Simulation summary

Within HSE06-D3(BJ)//r2SCAN+rVV10, the etch step (*CH2)SiF(CH3)2 + H2O(g) → *CH3 + SiF(CH3)2(OH)(g) (H2O breaking the last Si-C back bond) on (101)-oriented α-cristobalite SiO2 with 4.9 single surface silanol groups per square nanometer (computational cell spanning 1.63 nm² in the surface plane) is found to have a calculated energy gap Eg of the thin slab with its surface states prior to the reaction of 7.31 eV, a vacuum-referenced highest occupied eigenvalue of the slab prior to the step of -8.31 eV, a lowest unoccupied level of the slab relative to the vacuum level before reaction of -1.00 eV, a calculated E_gap (thin slab, incl. surface states, TS) of 6.77 eV, a calculated thin-slab band gap including surface states after the reaction step and removal of any gaseous product of 7.49 eV and a slab HOMO energy vs. vacuum after reaction, with any gas-phase product removed of -8.81 eV. Within HSE06-D3(BJ)//r2SCAN+rVV10, the etch step (*Ge)(*Si)(*SiH)GeH + H(g) → (*Si)(*SiH)GeH2 + *Ge• (H• breaking the Ge-Ge back bond) on hydrogen-passivated Si0.5Ge0.5(100)-2×1 surface with a single H bonded to every dimer atom (at a site with one Ge that starts bonded to H at 1.54, Si at 2.40, Si at 2.46 and Ge at 2.44 Å, whose 2.44 Å bond breaks, 1.22 nm² cell) (remark: its k-points omit Γ, so the gap may be too wide; one random arrangement of the alloy) is found to have a calculated energy gap Eg of the thin slab with its surface states prior to the reaction of 2.07 eV, a vacuum-referenced highest occupied eigenvalue of the slab prior to the step of -5.26 eV, a lowest unoccupied level of the slab relative to the vacuum level before reaction of -3.19 eV and a calculated band gap of the thin slab with adsorbed products, including surface states of 1.06 eV. Within HSE06-D3(BJ)//r2SCAN+rVV10, the etch step (*Ge)2(*GeF)GeF + HCl(g) → (*Ge)2GeClF + *GeHF (HCl breaking the Ge-Ge dimer bond) on F-Ge(100) surface (2×1, 1 F on each dimer atom) (computational cell spanning 1.28 nm² in the surface plane) (remark: its k-points omit Γ, so the gap may be too wide) is found to have a calculated energy gap Eg of the thin slab with its surface states prior to the reaction of 1.74 eV, a vacuum-referenced highest occupied eigenvalue of the slab prior to the step of -7.59 eV, a lowest unoccupied level of the slab relative to the vacuum level before reaction of -5.85 eV, a calculated E_gap (thin slab, incl. surface states, TS) of 1.47 eV and a calculated band gap of the thin slab with adsorbed products, including surface states of 1.77 eV.